When a neutral Ru antisite on the Zr site (RuZr) (14-fold site) in Zr6RuTe2 (P31m, #157) (supercell of 27 atoms) is calculated with r²SCAN, the largest displacement of a host atom is 0.289 Å. We ran r²SCAN on a neutral Cl interstitial in Cs3MnCl5 (I4/mcm) (36-atom cell) and found that its largest displacement of a host atom is 1.488 Å. We ran r²SCAN on the neutral Ta vacancy (VTa) in TiTaNb6 (Amm2, #38) (supercell of 32 atoms) and found that its largest displacement of a host atom is 0.233 Å. We ran r²SCAN on neutral interstitial O (O_{i}) in AgGa2Se4 (P-42m, #111) (supercell of 28 atoms) and found that its largest displacement of a host atom is 1.176 Å. We ran r2SCAN+D3(BJ) on the neutral Hf self-interstitial (Hf_{i}) in HfSeTe (C2/m, #12) (supercell of 36 atoms) and found that its largest displacement of a host atom is 0.143 Å. We ran r²SCAN on neutral interstitial Cu (Cu_{i}) in Ba4Bi2O (P2_1/m, #11) (supercell of 28 atoms) and found that its largest displacement of a host atom is 0.475 Å. When a neutral Ge interstitial in SnGeSe4 (Pc) (36-atom cell) is calculated with HSE06, the largest displacement of a host atom is 2.278 Å. We ran r²SCAN on a neutral O vacancy in InAsO4 (I41/amd) (36-atom cell) and found that its largest displacement of a host atom is 0.346 Å. We ran r²SCAN on the neutral Os self-interstitial (Os_{i}) in PbOsO3 (I4_1/amd, #141) (supercell of 40 atoms) and found that its largest displacement of a host atom is 1.052 Å. We ran r²SCAN on neutral interstitial H (H_{i}) in BaPt2As2 (I4/mmm, #139) (supercell of 25 atoms) and found that its largest displacement of a host atom is 0.100 Å. When a neutral H interstitial in Rb4KI5 (Immm) (30-atom cell) is calculated with HSE06, the largest displacement of a host atom is 0.114 Å. When a neutral B antisite on the Ni site (BNi) (12-fold site) in Fe3Ni20B6 (Fm-3m, #225) (supercell of 29 atoms) is calculated with PBEsol, the largest displacement of a host atom is 0.262 Å. When a neutral Li interstitial in Sr2ScRuO6 (R-3) (30-atom cell) is calculated with r²SCAN (remark: not the ground state), the largest displacement of a host atom is 0.453 Å. We ran r²SCAN on a neutral Ga vacancy (site 1 of 3) in Ga5N2As3 (C2) (30-atom cell) and found that its largest displacement of a host atom is 0.958 Å. When the neutral In self-interstitial (In_{i}) in Ca2InBi5 (I4/mmm, #139) (supercell of 32 atoms) is calculated with r²SCAN, the largest displacement of a host atom is 1.308 Å. When the neutral Sb self-interstitial (Sb_{i}) in LaNiSb2 (P4/nmm, #129) (supercell of 32 atoms) is calculated with r²SCAN, the largest displacement of a host atom is 0.947 Å. We ran r²SCAN on the neutral Y self-interstitial (Y_{i}) in Y2ZnAl (Amm2, #38) (supercell of 24 atoms) and found that its largest displacement of a host atom is 0.808 Å. When the neutral Te self-interstitial (Te_{i}) in WMo3S6Te2 (Pm, #6) (supercell of 24 atoms) is calculated with r2SCAN+rVV10 (remark: doubtful: the cells may differ in a second way, such as a distortion that only some of them made, so their differences needn't come from the stated change), the largest displacement of a host atom is 1.056 Å. We ran r²SCAN on neutral interstitial Ne (Ne_{i}) in AgAl (P2_1/m, #11) (supercell of 32 atoms) and found that its largest displacement of a host atom is 0.414 Å. We ran r²SCAN on a neutral La antisite on the Ru site (LaRu) (7-fold site) in La8Ru3Pt2 (P-1, #2) (supercell of 26 atoms) and found that its largest displacement of a host atom is 1.705 Å. When the neutral O vacancy (VO) (site 2 of 2) in ScGe2TaO8 (I-4, #82) (supercell of 24 atoms) is calculated with HSE06, the largest displacement of a host atom is 0.374 Å. We ran r²SCAN on the neutral N self-interstitial (N_{i}) in Mg3HfTi2N6 (C2/m, #12) (supercell of 48 atoms) and found that its largest displacement of a host atom is 0.428 Å. When a neutral La interstitial in BaLaSb (I4/mmm) (30-atom cell) is calculated with r²SCAN, the largest displacement of a host atom is 0.326 Å. When neutral interstitial N (N_{i}) in Sc2Pd2Pb (P4/mbm, #127) (supercell of 30 atoms) is calculated with r²SCAN, the largest displacement of a host atom is 0.477 Å.